We ran MACE-MPA-0 (machine-learned potential) on Sn2GeSiO8 [#156] and found that its lowest optical-branch frequency at the BZ center (negative for an imaginary mode) is -214.1 cm^-1.

When AlB2-type TiB2 (under 8 GPa pressure) is calculated with CHGNet 0.3.0 (machine-learned potential), the lowest optical-branch frequency at the BZ center (negative for an imaginary mode) is 247.1 cm^-1.

When wurtzite GaAs [P63mc] (+2.4% uniaxial strain along [0001]) is calculated with GFN1-xTB (tight binding), the lowest optical-branch frequency at the BZ center (negative for an imaginary mode) is 49.55 cm^-1.

We ran EAM (force field) on Al5PtTi2 [#3] and found that its lowest optical-branch frequency at the BZ center (negative for an imaginary mode) is 78.52 cm^-1.

When GaIn3AsSb3 [#25] is calculated with PET-OMAD-S (machine-learned potential), the lowest optical-branch frequency at the BZ center (negative for an imaginary mode) is 37.74 cm^-1.

We ran DFT-LDA on cubic K3Sb and found that its lowest optical-branch frequency at the BZ center (negative for an imaginary mode) is 65.51 cm^-1.

We ran GGA-PBE on SnSiC2 [#156] and found that its lowest optical-branch frequency at the BZ center (negative for an imaginary mode) is 82.64 cm^-1.

When Ni4ZrSrP4 [#12] is calculated with SevenNet-l3i5 (machine-learned potential), the lowest optical-branch frequency at the BZ center (negative for an imaginary mode) is 79.70 cm^-1.

When CuPt-ordered GaInSb2 ((0001)-plane biaxial strain: +2.4%) is calculated with GGA-PBE, the lowest optical-branch frequency at the BZ center (negative for an imaginary mode) is 36.84 cm^-1.

When IrBa2O4 [#139] (ε_[100] = -1.5%, uniaxial) is calculated with MACE-MPA-0 (machine-learned potential), the lowest optical-branch frequency at the BZ center (negative for an imaginary mode) is 80.84 cm^-1.

When MoSeTe [P-6m2] (-4.5% biaxial strain in the (0001) plane) is calculated with rVV10, the lowest optical-branch frequency at the BZ center (negative for an imaginary mode) is 24.01 cm^-1.

When B1 AgBr ((111)-plane biaxial strain: +0.5%) is calculated with r²SCAN, the lowest optical-branch frequency at the BZ center (negative for an imaginary mode) is 80.19 cm^-1.